Computed values

When KNiCrF6 (P4mm) is calculated with r2SCAN+U, the density is 3.56 g/cm³ and the E_compound − E_competing phases is 62 meV atom⁻¹. We ran r2SCAN+rVV10 on ZnBe3Se4 (I-42m) and found that its density is 4.63 g/cm³, its E_compound − E_competing phases is 14 meV atom⁻¹ and its cohesive energy Ec is 3.92 eV atom⁻¹. When As2Co2Cs (I4/mmm) is calculated with r2SCAN+rVV10, the density is 6.34 g/cm³, the E_compound − E_competing phases is -44 meV atom⁻¹, the cohesive energy Ec is 3.76 eV atom⁻¹ and the electronic DOS g(EF) is 0.33 per eV per atom. When FeO4P (Cmcm) is calculated with r2SCAN, the density is 3.86 g/cm³, the E_compound − E_competing phases is 12 meV atom⁻¹ and the cohesive energy Ec is 5.34 eV atom⁻¹. In experiments on FeO4P (Cmcm), the density is 3.84 g/cm³ (ε, metastable high-pressure polymorph). We ran r2SCAN on Ba2O6PbSb (R-3) and found that its density is 7.50 g/cm³, its E_compound − E_competing phases is -2 meV atom⁻¹, its cohesive energy Ec is 4.82 eV atom⁻¹ and its electronic DOS g(EF) is 0.12 per eV per atom. We ran r2SCAN+U on FLi2O2V (P-3m1) and found that its density is 3.70 g/cm³ and its E_compound − E_competing phases is 4 meV atom⁻¹. We ran PBE on B6Sc2W (P6_3/mmc) and found that its density is 6.72 g/cm³, its E_compound − E_competing phases is 9 meV atom⁻¹, its cohesive energy Ec is 6.82 eV atom⁻¹ and its electronic DOS g(EF) is 0.12 per eV per atom. When Sc2V3Si4 (P21/c) is calculated with PBE, the density is 4.37 g/cm³, the E_compound − E_competing phases is -53 meV atom⁻¹, the cohesive energy Ec is 5.48 eV atom⁻¹ and the electronic DOS g(EF) is 0.59 per eV per atom. We ran r2SCAN on AgO3Ta (R-3) and found that its density is 8.23 g/cm³, its E_compound − E_competing phases is 23 meV atom⁻¹ and its cohesive energy Ec is 6.08 eV atom⁻¹. When AgO3Ta (perovskite type) is measured, the density is 9.244 g/cm³ (X-ray cell volume). When ClMg2N (I-42d) is calculated with r2SCAN, the density is 2.31 g/cm³, the E_compound − E_competing phases is 111 meV atom⁻¹ and the cohesive energy Ec is 3.65 eV atom⁻¹. When LuO4Sb (C2/c) is calculated with r2SCAN, the density is 8.34 g/cm³ and the cohesive energy Ec is 5.60 eV atom⁻¹. When As2CuGaLi2 (I-42d) is calculated with r2SCAN, the density is 4.94 g/cm³, the E_compound − E_competing phases is 36 meV atom⁻¹ and the cohesive energy Ec is 3.11 eV atom⁻¹.